Task: estimate the DFT (PBEsol) result for NiTeO4(110) surface (Imma, orthorhombic) (t_film = 4.3 Å) (remark: not the ground state).
Answer: EA 5.40 eV

Q: What does HISS give for InAlBP3(110) surface (Pmn21, orthorhombic) (t_film = 10.5 Å)?
A: The EA is 4.11 eV.

Q: What does rVV10 give for a 2D sheet of 4H-AgI (P63mc, hexagonal) (1-layer slab)?
A: The EA is 4.01 eV.

Task: estimate the DFT-LDA result for a 2D sheet of Hf4ZrS8Te2.
Answer: EA 5.28 eV

Task: estimate the vdW-DF-cx result for the (100) surface of Y2Sc3GaN6 (C2/m) (20.6 Å film).
Answer: EA 2.55 eV

Task: estimate the optB86b-vdW result for KIrS2(11-20) surface (R-3m, rhombohedral) (t_film = 7.4 Å).
Answer: EA 3.31 eV

Task: estimate the DFT (PBEsol) result for Cs2UBr6(111) surface (Fm-3m, cubic) (t_film = 12.7 Å).
Answer: EA 3.97 eV

Task: estimate the r2SCAN+D3(BJ) result for a 2D sheet of InGa5Te4S2 (Cm, monoclinic) (2 layers thick) (remark: doubtful).
Answer: EA 3.91 eV

Task: estimate the DFT (PBEsol) result for ZnVO3(001) surface (P-1, triclinic) (t_film = 15.0 Å).
Answer: EA 4.53 eV

Task: estimate the MS1 result for the (101) surface of K2SCl4Br2 (I4/m) (5.7 Å film).
Answer: EA 3.97 eV

Q: What does DFT (PBEsol) give for Pb2CdTe3(11-20) surface (P-3m1, trigonal) (t_film = 11.1 Å)?
A: The EA is 4.18 eV.

Q: What does r2SCAN+SOC give for La3NPSb(001) surface (P21/m, monoclinic) (t_film = 9.2 Å)?
A: The EA is 2.55 eV.

Q: What does r2SCAN+rVV10 give for a sheet of Sn2SSe (Pmc21) (4 layers) (remark: doubtful)?
A: The EA is 3.81 eV.

Task: estimate the DFT (PBEsol) result for the (010) surface of AgSnInSe3 (Cmcm) (13.4 Å film).
Answer: EA 4.22 eV

Q: What does HISS give for Pb on the In site in a sheet of ordered In0.5Ga0.5Te (1/9 substitution) (remark: doubtful)?
A: The EA is 4.22 eV.

Q: What does HSEsol give for the (100) surface of AgCuAl2Te4 (I-42m) (6.1 Å film)?
A: The EA is 4.27 eV.

Q: What does DFT (PBEsol) give for Pb2Ti3O8(110) surface (C2/m, monoclinic) (t_film = 10.6 Å)?
A: The EA is 3.15 eV.

Task: estimate the r2SCAN meta-GGA result for SrRuAlO6(11-20) surface (P312, trigonal) (t_film = 10.0 Å) (remark: doubtful).
Answer: EA 6.12 eV

Q: What does DFT-LDA give for In2GaPSb2(100) surface (I-4m2, tetragonal) (t_film = 6.6 Å)?
A: The EA is 4.60 eV.

Q: What does DFT (PBEsol) give for Cu2ZnSiSSe3(010) surface (Cm, monoclinic) (t_film = 7.7 Å)?
A: The EA is 4.09 eV.

Q: What does HSE06 hybrid DFT give for ordered CdS0.5Te0.5(010) surface (Pmc21, orthorhombic) (t_film = 15.0 Å)?
A: The EA is 4.18 eV.

Q: What does DFT (PBEsol) give for Ag2GeSSe2(010) surface (Cmc21, orthorhombic) (t_film = 10.7 Å)?
A: The EA is 4.76 eV.

Q: What does DFT (PBEsol) give for SrMgSe2(10-10) surface (R-3m, rhombohedral) (t_film = 9.5 Å) (remark: doubtful: the cells may differ in a second way, such as a distortion that only some of them made, so their differences needn't come from the stated change)?
A: The EA is 3.54 eV.

Task: estimate the r2SCAN meta-GGA result for Hg2Zn2S3Te(11-20) surface (P3m1, trigonal) (t_film = 6.1 Å).
Answer: EA 3.99 eV